First-principles data

r²SCAN+rVV10 predicts that Ni2HfB2 [I4/mmm, no. 139] has a density of states within about 0.4 eV of the Fermi level of 0.507 states/eV per atom.

r²SCAN-L gives Zr2MgN3 [Pnma, no. 62] a density of states within about 0.4 eV of the Fermi level of 0.172 states/eV per atom.

r²SCAN predicts that CrNb4Si3 [I4/mcm, no. 140] has a density of states within about 0.4 eV of the Fermi level of 0.608 states/eV per atom.

r²SCAN+D3(BJ)-ATM predicts that a neutral Bi interstitial in AuBiAs [P213] (24-atom cell) has a density of states within about 0.4 eV of the Fermi level of 0.364 states/eV per atom.

HISS gives Ni4PtFe3 [R-3m, no. 166] (remark: doubtful: the run may have ended in a false, metastable or unconverged electronic or spin state) a density of states within about 0.4 eV of the Fermi level of 0.281 states/eV per atom, a spin polarisation near the Fermi level of -45.07 % and a largest spin moment on one atom of 3.352 μB.

r²SCAN gives the point defect v_Ag[0] in CuAgCo6 [C2/m, no. 12] (32-atom host supercell) a density of states within about 0.4 eV of the Fermi level of 0.837 states/eV per atom, a spin polarisation near the Fermi level of -70.72 %, a net spin moment of the cell of 45.53 μB and a largest spin moment on one atom of 1.991 μB.

HISS predicts that Cu10ZrSr [Pmmm, no. 47] has a density of states within about 0.4 eV of the Fermi level of 0.378 states/eV per atom.

HSE predicts that Ti5Si3O [P63/mcm, no. 193] has a density of states within about 0.4 eV of the Fermi level of 0.368 states/eV per atom.

r²SCAN+D3(BJ)-ATM gives CuBa2O3 [Immm, no. 71] a density of states within about 0.4 eV of the Fermi level of 0.124 states/eV per atom.

HSE06+D3(BJ) gives the point defect Ge_Ta in 2Ha-TaSe2 (1 in every 8 substituted) (remark: doubtful: the cells may differ in a second way, such as a distortion that only some of them made, so their differences needn't come from the stated change) a density of states within about 0.4 eV of the Fermi level of 0.407 states/eV per atom.

AM05 gives the point defect Cd_Ag in AgZr3 [Pm-3n, no. 223] (1 in every 8 substituted) a density of states within about 0.4 eV of the Fermi level of 1.163 states/eV per atom.

r²SCAN predicts that the point defect Se_Pd[0] in BiPdSe [P3m1, no. 156] (27-atom host supercell) has a density of states within about 0.4 eV of the Fermi level of 0.433 states/eV per atom.